optB86b-vdW gives MnNi5Ga4 (P4/mmm) a density of electronic states g(E) within roughly 0.2 eV on either side of the Fermi level of 0.520 states/eV per atom, a spin polarization P close to the Fermi level of -8.48 % and a largest atomic spin magnetic moment of 3.361 μB.
PBEsol predicts that BaAg₂GeSSe₃ (Cm) (-1.5% [100] uniaxial strain) has a density of electronic states g(E) within roughly 0.2 eV on either side of the Fermi level of 0.013 states/eV per atom, a strain energy of 0.501 meV atom⁻¹ and a uniaxial tensile stress (negative in compression) of -0.391 GPa.
r²SCAN predicts that Ta₇Ni (I4/mmm) (fixed V₇Ni cell) has a density of electronic states g(E) within roughly 0.2 eV on either side of the Fermi level of 0.556 states/eV per atom.
TASK gives CdAsI (P2₁/m) (under biaxial strain of +3% in the (001) plane, other dimensions fixed) a density of electronic states g(E) within roughly 0.2 eV on either side of the Fermi level of 0.192 states/eV per atom.
r²SCAN predicts that H2V2O5 (C2/m) (+1.2% biaxial strain in the (001) plane) has a density of electronic states g(E) within roughly 0.2 eV on either side of the Fermi level of 0.228 states/eV per atom, a spin polarization P close to the Fermi level of 100 %, a largest atomic spin magnetic moment of 1.078 μB, a strain energy of 1.769 meV atom⁻¹ and an average of the two in-plane principal stresses (tension taken as positive) of 2.831 GPa.
PBEsol gives IrSn (Pm3̄m) a density of electronic states g(E) within roughly 0.2 eV on either side of the Fermi level of 1.077 states/eV per atom, a mean carrier speed at the Fermi energy of 3.888 10⁵ m/s and a total energy with respect to the P63/mmc structure of 300.4 meV atom⁻¹.
HSE06 predicts that Ag₂IrBr₆ (Fm3̄m) has a density of electronic states g(E) within roughly 0.2 eV on either side of the Fermi level of 0.664 states/eV per atom.
vdW-DF2 gives Y₂Ni₂Zn (Immm) (under +2.25% shear between [100] and [010]) a density of electronic states g(E) within roughly 0.2 eV on either side of the Fermi level of 0.709 states/eV per atom.
optB88-vdW gives TiWPt₂Al₄ (Pmm2) (-3% (001) biaxial strain) a density of electronic states g(E) within roughly 0.2 eV on either side of the Fermi level of 0.518 states/eV per atom.
mBEEF gives PtNiF₂ (R3̄m) a density of electronic states g(E) within roughly 0.2 eV on either side of the Fermi level of 0.510 states/eV per atom, a mean carrier speed at the Fermi energy of 3.485 10⁵ m/s, a spin polarization P close to the Fermi level of 0.72 % and a largest atomic spin magnetic moment of 1.705 μB.
WC predicts that In2SnGeTe4 (P2/m) has a density of electronic states g(E) within roughly 0.2 eV on either side of the Fermi level of 0.438 states/eV per atom.
HSE06 gives Ti₂FeIr₂PdTl₂ (P4̄m2) (fixed Ti₂FeIr₂PdAl₂ cell) a density of electronic states g(E) within roughly 0.2 eV on either side of the Fermi level of 0.321 states/eV per atom, a spin polarization P close to the Fermi level of 14.46 % and a largest atomic spin magnetic moment of 2.495 μB.
MS2 gives TiAg₂Al (Fm3̄m) a density of electronic states g(E) within roughly 0.2 eV on either side of the Fermi level of 0.490 states/eV per atom and a mean carrier speed at the Fermi energy of 4.404 10⁵ m/s.
PBEsol predicts that HfMoN₂ (P6̄m2) (-0.75% (101̄0) biaxial strain) has a density of electronic states g(E) within roughly 0.2 eV on either side of the Fermi level of 0.367 states/eV per atom, a strain energy of 1.997 meV atom⁻¹ and an average of the two in-plane principal stresses (tension taken as positive) of -3.656 GPa.
WC gives CoNi₂Ga (P4/mmm) a density of electronic states g(E) within roughly 0.2 eV on either side of the Fermi level of 1.075 states/eV per atom, a mean carrier speed at the Fermi energy of 2.086 10⁵ m/s, a spin polarization P close to the Fermi level of -67.23 % and a largest atomic spin magnetic moment of 1.212 μB.
r²SCAN+D3(BJ) predicts that tantalum diselenide (Fmm2) (-1% (010) biaxial strain) has a density of electronic states g(E) within roughly 0.2 eV on either side of the Fermi level of 0.760 states/eV per atom, a mean carrier speed at the Fermi energy of 2.755 10⁵ m/s, a strain energy of 3.151 meV atom⁻¹ and an average of the two in-plane principal stresses (tension taken as positive) of -2.300 GPa.